DFT results

STe3Zn4 in #215 by PBE (remark: doubtful) => ⟨ε_∞⟩ 8.579
AlBN2 in #115 by PBE => ⟨ε_∞⟩ 4.779
zinc-blende AlP in F-43m by PBE => ⟨ε_∞⟩ 8.141, orientationally averaged refractive index in the long-wavelength limit 2.853, birefringence (n_e − n_o) 0.000; vs observed: electronic permittivity = 7.6 (cubic), refractive index = 3 (zincblende, 300 K)
MgSSeZn in #156 by PBEsol => ⟨ε_∞⟩ 5.530, orientationally averaged refractive index in the long-wavelength limit 2.352